| compound | symmetry | functional | remark | formation energy referenced to the P-31m phases of BaSrAl<sub>4</sub>O<sub>8</sub> and BaSrGa<sub>4</sub>O<sub>8</sub> [meV atom⁻¹] |
|---|---|---|---|---|
| BaSrAl<sub>3</sub>GaO<sub>8</sub> | P3, No. 143 | rMS-RPBEl | doubtful: the cell and its end members may not have kept one structure | 1.457 |
| BaSrAl<sub>2</sub>Ga<sub>2</sub>O<sub>8</sub> | P-3, No. 147 | rMS-RPBEl | doubtful: the cell and its end members may not have kept one structure | 1.374 |